First-principles data

amorphous HfO₂ with 6.7 OH/nm², (1,3-cyclohexadiene)(p-cymene)ruthenium adsorbed, 1.19 nm² cell, gas at 10 Pa
functional: transition-state theory on optB88-vdW//r2SCAN+rVV10
remark: not checked against measurements; one patch of a glass that a learned potential made
log10 of the equilibrium fractional coverage by the intact molecule, ignoring reactions (250 °C): -0.3

amorphous In-Zn oxide (In:Zn = 1:1), O atom (bonded to 3 In and 1 Zn; 2.62 Å from the defect) at interstitial H (charge -1; as H on metal; nearest metals Zn at 1.7 Å, In at 1.8 Å, Zn at 2.5 Å, In at 2.8 Å and Zn at 3.3 Å)
functional: HSE06 on r2SCAN geometries
remark: such values missed their lab check; a learned potential made the glass; usually not the lowest form at this charge
quadrupole coupling C_Q of ¹⁷O: 1.40 MHz

a-InGaZnO₄ (low density, 4.75 g/cc), H atom (neighbours Ga at 1.61 Å (which has 3 O), In at 2.21 Å (5 O); nearest O at 2.68 and 2.79 Å) at interstitial H (charge -1; as H on metal; nearest metals Ga at 1.6 Å, In at 2.2 Å, Zn at 3.5 Å, Zn at 3.8 Å and In at 4.0 Å)
functional: HSE06 on r2SCAN geometries
remark: such values missed their lab check, which had only other elements; a learned potential made the glass; usually not the lowest form at this charge
quadrupole coupling C_Q of ²H: 0.060 MHz
field-gradient asymmetry η: 0.37

ZrO2 [Pca21], interstitial C, with the pure elements as reservoirs
functional: rev-vdW-DF2 with HSE06 band edges
remark: a lower state may be missing; not checked against measurements
formation energy with Fermi level in mid gap: 4.86 eV
most stable charge with Fermi level in mid gap: 2 e